First-principles data

r²SCAN gives SrMoON2 (P1) a second-order elastic constant C24 of 50.0 GPa, a second-order elastic constant C25 of 1.8 GPa, a second-order elastic constant C26 of 5.0 GPa, a second-order elastic constant C34 of 17.4 GPa, a second-order elastic constant C35 of -3.8 GPa and a second-order elastic constant C36 of 0.3 GPa. r²SCAN gives ordered Sn₀.₇₅Ge₀.₂₅O₂ (#71) a conduction-band density-of-states effective mass of 0.22 m₀, a N_c at room temperature of 2.7e+18 cm^-3, an energy separation to the next conduction band of 3.43 eV, a m_h* of 1.6 m₀, a hole DOS effective mass of 1.5 m₀ and an effective density of states for holes at room temperature of 4.6e+19 cm^-3. r²SCAN+rVV10 gives ZrVS₄ (#12) an ε″ (interband, 3 eV) of 6.5 and an ε″ (interband, 5 eV) of 6.6. r²SCAN gives Y₂Rh₂Au (#127) a volume-normalized absorption cross section of a small nanosphere in water (400–700 nm) of 14 μm²/μm³ and a volume-normalized absorption cross section of a small nanosphere in water (700–1350 nm) of 4.2 μm²/μm³. r²SCAN+rVV10 predicts that tetraphosphorus hexasulfide (P₄S₆) (#11) has a mean atomic volume of 23.6 Å³ per atom. r²SCAN predicts that LaNpO₂Te (#63) has a heat of formation of -3.12 eV atom⁻¹. r²SCAN shifted to the HSE06 gap+SOC predicts that K₂LaBiTe₄ (#10) has a calculated E_onset − E_g of 0.21 eV, a threshold energy for direct absorption of 10 per micrometer of 1.98 eV, an α at 589 nm (direct transitions only) of 19 per μm and an ideal PCE at 0.5 μm absorber thickness (direct transitions only) of 25.0 %. r²SCAN gives La₂Pt₃InGa₄ (#115) a Re(ε) at 633 nm of -3.4 and an ε″(633 nm) of 15. HSE gives Ra₂PoO₄ (#139) a calculated energy gap of 0.94 eV. r²SCAN predicts that Sr₂RhZn₄Ga₃ (#115) has a mean atomic volume of 19.7 Å³ per atom. r²SCAN+SOC predicts that YInGa₂Br₆ (#146) has a SOC-induced valence-band spin splitting of 7 meV, a valence-band spin-splitting constant of 0.14 eV Å, a SOC-induced conduction-band spin splitting of 31 meV and a SOC-induced spin-splitting parameter α (conduction band) of 0.21 eV Å. r²SCAN+rVV10 shifted to the HSE06 gap gives Cs2CN2 (Immm) a threshold energy for direct absorption of 1 per micrometer of 4.18 eV, a calculated E_onset − E_g of 0.77 eV, a threshold energy for direct absorption of 10 per micrometer of 4.45 eV, an α at 589 nm (direct transitions only) of 0.00 per μm and an ideal PCE at 0.5 μm absorber thickness (direct transitions only) of 0.1 %. r²SCAN predicts that Ca₃SiO₄Br₂ (#2) has a second-order elastic constant C11 of 127 GPa, a second-order elastic constant C12 of 45.2 GPa, a second-order elastic constant C13 of 25.9 GPa, a second-order elastic constant C22 of 85.4 GPa, a second-order elastic constant C23 of 36.0 GPa and a second-order elastic constant C33 of 78.1 GPa. HSE predicts that NaSn(CO₃)(PO₄) (#11) has a calculated energy gap of 5.39 eV. r²SCAN+U shifted to the HSE06 gap gives Bi2NiAlO6 (R3) an ordinary refractive index at 589 nm of 1.88 and a refractive index n_c at 589 nm of 2.29. r²SCAN+SOC gives Fe₅Co₄Ge (#12) a net spin magnetization of 2.08 T.